Calculated properties

At the optB88-vdW level, the neutral point defect V_Te in trigonal Nb2S3Te [P3m1, no. 156] (24-atom supercell, referenced to the pure elements) (remark: doubtful: it includes the strain energy of another functional's geometry) shows a formation energy of 0.75 eV. According to PET-MAD-S 1.6 (machine-learned potential), a neutral Ge-on-Si antisite in Hf2V2GeSi [P4mm] (24-atom cell, from the pure elements) has a formation energy of 0.32 eV. At the PET-OMat-S (machine-learned potential) level, the neutral point defect V_Hf in tetragonal HfZrSe4 [I-4m2, no. 119] (30-atom supercell, referenced to the pure elements) shows a formation energy of 5.91 eV. At the MACE-MPA-0 (machine-learned potential) level, the neutral point defect V_Ti in orthorhombic HfTiSi4 [Amm2, no. 38] (30-atom supercell, referenced to the pure elements) shows a formation energy of 3.29 eV. According to PET-OMat-S (machine-learned potential), the neutral point defect P_As in trigonal In3PAsSb [P3m1, no. 156] (24-atom supercell, referenced to the pure elements) has a formation energy of 0.09 eV. At the r2SCAN+rVV10 level, the neutral point defect V_Bi (5-fold site) in beta-bismuth(I) iodide (supercell size: 24 atoms, chemical potential limit: Bi-rich) (remark: doubtful: it includes the strain energy of another functional's geometry) shows a formation energy of 1.24 eV. According to DFT (LDA), the neutral point defect Hf_i in monoclinic MgHfTa2O8 [C2, no. 5] (24-atom supercell, referenced to the pure elements) (remark: doubtful: it includes the strain energy of another functional's geometry) has a formation energy of 1.10 eV. At the LAK level, the neutral point defect V_Al in tetragonal InAlSb2 [P-4m2, no. 115] (32-atom supercell, referenced to the pure elements) (remark: doubtful: it includes the strain energy of another functional's geometry) shows a formation energy of 1.83 eV.